| formula | system | theory | remark | IR band intensity per simulation cell (electric field along the surface normal) [km/mol] |
|---|---|---|---|---|
| clean Si0.75Ge0.25(001)-2×1 slab | band of the Si-Si stretch of SiH bonded to two Cl and Si (mixed with the symmetric Si-Cl stretch of Cl bonded to Si; motion of the slab's own bonds; one mode per cell) at the reacting site after the step SiH2Cl2(g) → SiHCl2* + H* (at the two atoms of one dimer (bare Si and bare Si)), slab model with a cell area of 2.4 nm² | r2SCAN+rVV10 | not checked against measurements; the product may have lower forms | 5.8 |